Simulation summary

compound & space group & case & method & lattice constant a [Å] & lattice constant b [Å] & lattice constant c [Å] & mean distance from the doped site to its 4 nearest neighbours [Å] & change in volume per atom [%] \\
\hline
Ca2Ni4AlSi3 & C222 & Sb substituting for Si (4-fold site), 1 in 9 & r2SCAN & 5.646 & 5.661 & 9.772 & 2.537 & 2.372 \\